DFT results

LDA gives half-Heusler PdSbSc (at 3 GPa) a calculated lowest direct band-gap energy E_dir of 1.316 eV. PBEsol gives O₆PbSb₂ in P3̄1m a calculated lowest direct band-gap energy E_dir of 2.315 eV. HSE06@PBE gives GaAlSb2 in P3m1 a calculated lowest direct band-gap energy E_dir of 0.729 eV. HSE06@PBE predicts that lead zinc sulfide (PbZnS₂) in P4̄m2 (on the lattice of CdZnS2) has a calculated lowest direct band-gap energy E_dir of 2.136 eV.